First-principles data

Within DFT (LDA), a bilayer of boron phosphide on MoSSe (S-Mo-Se from the bottom) sliding from AbA Ba to AbA Cb stacking (sites lettered from the bottom, anions in capitals, strained to a common lattice) (remark: not checked against measurements) is found to have a lattice parameter a of 3.181 Å, an electrostatic potential step change (top − bottom, in vacuum) of 79.5 mV, a switchable 2D polarisation (half the magnitude of the change in vertical dipole per unit area) of 0.352 pC/m, a sliding barrier (out of AbA Cb stacking) of 27.40 meV per unit cell, a sliding barrier per area (out of AbA Cb stacking) of 3.125 meV/Å² and a sliding barrier (out of AbA Ba stacking) of 0.63 meV per unit cell.
Within r2SCAN ΔSCF on r2SCAN+rVV10 geometries, an I atom (in I3Ti; bonded to Ti, and to Co of the surface) of reacted TiI4 (split into I3Ti (on Co and Si) and I (on Co and Si)) on (111)-oriented CoSi2 with a bare surface ending in the atomic planes Si, Co, Si (coverage 0.91 per nm²) (remark: not checked against measurements; other products may be lower) is found to have a core-level I 3d5/2 binding-energy shift (relative to I bonded to Ti in gaseous titanium tetraiodide, after adding the adsorbate-free surface's work function) of -1.23 eV, an initial-state part of the I 3d5/2 shift (relative to I bonded to Ti in gaseous titanium tetraiodide, after adding the adsorbate-free surface's work function) of 1.16 eV and a final-state (screening) part of the I 3d5/2 shift (relative to I bonded to Ti in gaseous titanium tetraiodide, after adding the adsorbate-free surface's work function) of -2.39 eV.
A surface N atom (bonded to 2 Si, and to Si of the adsorbate; 0.3 Å below the adsorbate-free surface's top heavy atom) beside intact adsorbed SiHCl3 on clean β-Si3N4(0001) slab (coverage 0.67 per nm²) was studied in r2SCAN ΔSCF on r2SCAN+rVV10 geometries (remark: its lab check passed, but had no case like this; the surface is metastable, as it has a lower form; at best metastable, as a reacted form is lower), where its N 1s BE (vs. E_vac of the adsorbate-free surface, one-point calibration to experiment) equals 403.88 eV, its N 1s BE shift from the substrate signal equals 1.24 eV, its initial-state contribution to the N 1s core-level shift relative to the substrate peak equals 1.16 eV and its N 1s core-level shift from the substrate line (final-state part only) equals 0.08 eV.
Within RPBE, Mg on the Si site at the (112)[1-10] symmetric tilt grain boundary in C11b WSi2 (one solute atom per 0.82 nm²) (remark: not checked against measurements) is found to have a Rice-Wang change in work of separation per solute atom, solute at its most stable site on either fracture surface (negative if embrittling) of -0.08 eV.
Within PBE0-D3(BJ), the gas-phase reaction Sr(Me-amd)2 + H2O → Sr(OH)(Me-amd) + HMe-amd (Me-amd: N,N'-dimethylacetamidinato) (remark: not checked against measurements) is found to have a reaction entropy ΔSr (298 K, 1 bar) of 52 J/(mol K).
Within RPBE//r2SCAN+rVV10, the etch step (*Ge)(*Si)(*SiCl)GeCl + H(g) → (*Ge)(*SiCl)GeHCl + *Si• (H• breaking the Ge-Si back bond, from the Ge side) on (2×1)-reconstructed Si0.5Ge0.5(100) surface with each dimer atom terminated by one chlorine atom (at a site with one Ge that starts bonded to Cl at 2.16, Si at 2.41, Si at 2.47 and Ge at 2.44 Å, whose 2.41 Å bond breaks, 1.22 nm² cell) (remark: not checked against measurements; one random arrangement of the alloy; other bonds change too) is found to have a product energy minus the sum of the isolated reactant energies of -0.76 eV.
Within r2SCAN+rVV10, the reaction S(g) → S(surface) on Rh(111) slab, initially bare, with S surface coverage of 12.1 atoms per square nanometre (0.75 nm² cell) (remark: this method missed its lab check; a rebuilt layer, which a real surface needn't reach; r2SCAN+rVV10's magnetism here may be an artefact) is found to have a mean reaction energy between zero coverage and this coverage of -4.67 eV.
Si2Cl6 adsorbed on the (110) facet of tetragonal-phase MoSi2 terminated by molybdenum and silicon was studied in detailed balance with unit sticking on optB88-vdW//rev-vdW-DF2 (remark: the same calculation in rev-vdW-DF2 missed its lab check on binding energies), where its log10(k_des/s⁻¹) at 200 °C equals -4.3, its log10(k_des/s⁻¹) at 300 °C equals -0.6 and its log10(k_des/s⁻¹) at 400 °C equals 2.0.
a free-standing rutile (P42/mnm) GeO2(100) slab with 6 cation layers (2×2 cell, with 5 H2O taken up on each face per 51 Å² cell) was studied in r2SCAN+rVV10 (remark: this method missed its lab check), where its specific surface energy (mean of both faces, relative to the crystal and free H2O at 0 K) equals -0.36 J/m2 and its ΔE per adsorbed H2O with respect to the clean film (negative when adsorption is favored) equals -1.163 eV.
Within r2SCAN+rVV10, the Mo(110)/w-Al0.67Sc0.33N(0001)/Mo(110) capacitor in short circuit (8 cation planes thick, ordered alloy with zigzag chains of the rarer cation, at +2% biaxial strain, bcc Mo strained to fit the film, abrupt single-domain model) (remark: not checked against measurements; the electrode is strained by up to 5.7%) is found to have an E⊥ in the film (normal to the film plane, negative if opposing P) of 1.4 MV/cm.
Within ωB97X-D3(BJ), the product complex of the gas-phase protolysis Sc(acac)3 + HCl → Sc(acac)2Cl + Hacac (singlet; Hacac: acetylacetone (enol), acac: acetylacetonate) is found to have a S_rel (298 K, 1 bar, separated reactants as zero) of -137.0 J/(mol K) and a sum of Hirshfeld charges on the atoms of the first reactant of 0.20 e.
Within PBEsol on HSE06 geometries, the point defect Ir_{i} in hexagonal GaN (charge 0, spin 1/2, about Cs symmetry, nucleus: Ir with 3 N at 1.99 to 2.44 Å and 5 Ga at 2.21 to 2.58 Å, part of the defect and with the most spin) is found to have a Voronoi spin population of the atom of 0.434 electrons.
The recoil ejection of Se from the surface of monolayer WSe2 (kick 50° from the outward normal at a random open azimuth to the Se atom, which has 3 Se-W bonds to the surface and is outermost, 1.51 nm² cell at 0 K, one trajectory after a recoil of 7.022 eV) was studied in r2SCAN molecular dynamics, where its force on Se at 271.16 fs (positive back toward the surface) equals 0.14 eV/Å.
Within ωB97M-V/SMD//B3LYP-D4, Ge–Si oxidation by H2O2(aq) in SiGe modeled as the GeH2(SiH3)-SiH3 cluster (4 further explicit waters, etchant at 1 mol/L, multistep oxidation) (remark: this method missed its lab check; the change with temperature is unreliable; ωB97M-V's barriers for Ge and SiGe are far above those from measured etch rates) is found to have a Gibbs free energy of activation ΔG‡ at 80 °C for the greatest climb from the reactants or any previously reached minimum of 130.5 kJ/mol and a per-bond log10 TST rate (rate in s⁻¹) for 1 M etchant at T = 80 °C of -6.4.
Within RPBE at r2SCAN's lattice, the (V_{As} + H_{i}) complex in B3 AlAs (charge +2, C3v symmetry, local vibrational mode: the highest of 3, mainly a stretch of Al-H) is found to have an ω_harm (64-site cell, 1 k-point) of 1455 cm^-1.
silver on the Al sublattice at the Σ5 (310)[001] symmetric tilt grain boundary in L1₂-ordered Al3Sc (0.95 solute atoms per nm²) was studied in LAK + Landauer transport (remark: the same calculation in r2SCAN missed its lab check on pure metals' clean boundaries; may not be converged), where its solute contribution to the specific grain boundary resistance equals 0.070 fΩ m², its area-specific resistance equals 1.88 fΩ m², its electron reflection coefficient R (mean) equals 52.1 % and its ballistic Landauer conductance per unit area equals 0.2769 ×10¹⁵ S/m².
Cr at the Rh(111)/β-Si3N4(0001) coincidence interface (substituting on the most compressed Rh site, one solute atom per 1.56 nm², matched at 25:3 surface cells, rotated by 30°, Si3N4 strained by 2% and 2%) was studied in DFT-r2SCAN (remark: not checked against measurements; an idealized interface, with no sites tried inside the Si3N4), where its segregation energy ΔE_seg from a bulk Rh substitutional site (negative if bound) equals -0.23 eV.
Within DFT-r2SCAN, an O atom (bonded to 2 Ga and 1 Zn; 3.44 Å from the defect) at interstitial H (charge -1; as a hydroxyl; nearest metals Zn at 2.5 Å, Zn at 2.5 Å, Ga at 2.6 Å, Ga at 2.6 Å and Ga at 2.9 Å) in amorphous In-Ga-Zn oxide (In:Ga:Zn = 1:2:1) (remark: not checked against measurements; a learned potential made the glass; metals trap two of the electrons, and in HSE06 such forms are almost never as stable as charge +1; includes a lasting rearrangement of the glass; without the cell's charged background, about 0.2 eV higher per unit of positive charge; with the core hole its sign may differ) is found to have an initial-state O 1s binding energy relative to the average for oxygen in the defect-free film of -0.83 eV and an initial-state O 1s core-level binding energy shift relative to the same atom in the defect-free structure of -0.10 eV.
The (C_{O} + La_{Hf}) complex in HfO2 (Pca21) (charge 0, spin 1/2, on the O site with 4 Hf at a mean 2.18 Å, about C1 symmetry, nucleus: La with 7 O at 2.28 to 2.77 Å and 1 C at 2.58 Å, part of the defect, 2.58 Å from the atom with the most spin) was studied in r2SCAN on HSE06 geometries (remark: the electron may be partly the host's own; the isotropic part lacks core polarization), where its ¹³⁹La isotropic hyperfine coupling constant equals -20.2 MHz and its lanthanum-139 axial hyperfine parameter b (with A∥ = a + 2b) equals 7.90 MHz.
An O atom (bonded to 1 In and 3 Ga; 3.20 Å from the defect) at an O vacancy (charge +2; the missing O was bonded to 3 Ga; nearest metals Ga at 1.6 Å, Ga at 2.3 Å, Ga at 3.0 Å, Ga at 3.2 Å and Ga at 3.3 Å) in amorphous mixed oxide of indium, gallium and zinc in the atomic proportions 1:4:1 was studied in DFT-r2SCAN (remark: such values missed their lab check; a learned potential made the glass; includes a lasting rearrangement of the glass), where its ¹⁷O quadrupole coupling C_Q (eQV_zz/h) equals -3.55 MHz and its ηQ equals 0.52.
An O atom (bonded to 3 In; 3.75 Å from the defect) at an O vacancy holding one H (charge -1; as H on metal; the missing O was bonded to 2 In and 2 Zn; nearest metals Zn at 1.9 Å, In at 1.9 Å, Zn at 2.4 Å, In at 2.6 Å and Zn at 3.0 Å) in non-crystalline In-Zn oxide of metal composition In:Zn = 1:2 was studied in HSE06 on r2SCAN geometries (remark: such values missed their lab check; a learned potential made the glass; it may ionize in a larger cell; metals trap two of the electrons, and in HSE06 such forms are almost never as stable as charge +1), where its ¹⁷O quadrupole coupling C_Q (eQV_zz/h) equals 4.32 MHz.
Within rev-vdW-DF2//r2SCAN+rVV10, the reaction Y(HCOO)2* + F* → Y vacancy + YF(HCOO)2(g) at a top Y atom (originally bonded to 3 O and 3 F) on fluorinated bixbyite Y2O3(111), with 3.1 F per nm² (1.94 nm² cell) (remark: not checked against measurements; a state may be metastable) is found to have an energy required for desorption of the etch product of 6.95 eV.
Within DD-r2SCAN, the (As_{Si} + V_{Si}) complex in alpha-quartz SiO2 (in its lowest form at each charge) (remark: depends on the cell's size; the supercell may bias an open shell's anisotropy; not checked against measurements) is found to have a linear strain dependence of the formation energy under in-plane biaxial tension on (001), defect charge +1, Fermi level pinned at the valence band edge of -47 meV/%, a strain derivative of the defect formation energy for uniaxial stress along [100] (tensile strain positive), charge state +1, EF at the VBM, minimum over defect orientations of -96 meV/% and a formation energy change per unit tensile strain under [100] uniaxial stress, highest value over orientations, q = +1, EF at the valence band maximum of 32 meV/%.
Within r2SCAN+rVV10, perovskite CaTiO3:Mg,Nb (1 Mg_Ti + 2 Nb_Ti per 8 f.u.) (lowest arrangement found, stress-free, space group P1, pseudocubic axes a ≤ b ≤ c) (remark: not checked against measurements; includes local shifts around the defects) is found to have an average Ti polar off-centering along a of 0.021 Å, an avg. Ti polar shift ∥ b of 0.009 Å and an average polar shift of Ti in the c direction of 0.045 Å.